Simulation summary

At the r²SCAN level, Ru in an interstitial position in indium aluminum nitride (InAl₇N₈) (space group Cm) (an ordered alloy) (remark: this charge state isn't settled) shows a shortest Ru–N bond length, q = +3 of 2.07 Å, a shortest Ru–N bond length, q = +2 of 2.18 Å, a shortest Ru–N bond length, q = +1 of 2.23 Å, a shortest Ru–N bond length, q = -1 of 2.05 Å and a shortest Ru–N bond length, q = -2 of 2.08 Å.
At the DD-RSH-CAM level, Ru at the B position in c-BN shows a shortest Ru–N bond length, q = -1 of 1.87 Å, a Ru off-site displacement, q = -1 of 0.05 Å, a shortest Ru–N bond length, q = -2 of 1.91 Å and a Ru off-site displacement, q = -2 of 0.01 Å.